{"formula": "1L-GeSe in the SnS-type phase", "case": "ε_xx = ε_yy = -2%, geometry optimized from a polar structure", "xc": "LDA", "remark": "not checked against measurements", "2D stress in the armchair direction (tensile positive) [N/m]": -1.52, "2D normal stress along the zigzag axis (tension positive, compression negative) [N/m]": -2.02}